{"formula": "In3Al4P3As4", "sg": "R3m", "case": "+1.6% biaxial strain in the (0001) plane", "xc": "PET-OMAD-S+D3(BJ) (machine-learned potential)", "mean atomic volume [Å³/atom]": 23.8}
{"formula": "MoSnS4", "sg": "P-6m2", "xc": "rVV10", "mean atomic volume [Å³/atom]": 20.7}
{"formula": "Fe4GaAlB4", "sg": "Cmmm", "case": "spins alternating (001) planes", "xc": "DFT-PBE", "mean atomic volume [Å³/atom]": 9.3}
{"formula": "Ni7Si4", "sg": "P-6m2", "case": "-0.5% biaxial strain in the (0001) plane", "xc": "DFT (LDA)", "mean atomic volume [Å³/atom]": 10.8}